Simulation summary

We ran r²SCAN on platinum pyrophosphate (#2) and found that its m* of holes at 7° from the a-axis is 1.6 mₑ, its hole effective mass at 8° from [011] is 2.4 mₑ and its hole effective mass at 13° from [01−1] is 5.1 mₑ.
We ran r²SCAN on Fe8HfNb3 (#156) (remark: metallic, and in good metals electrons carry most of the heat) and found that its Pugh's ductility index (B/G) is 1.80, its longitudinal speed of sound is 5.69 km s⁻¹, its transverse elastic wave velocity vt is 3.21 km s⁻¹, its average sound velocity is 3.57 km s⁻¹, its Debye temperature (ΘD) is 442 K and its minimum lattice contribution to the thermal conductivity is 1.2 W/m·K.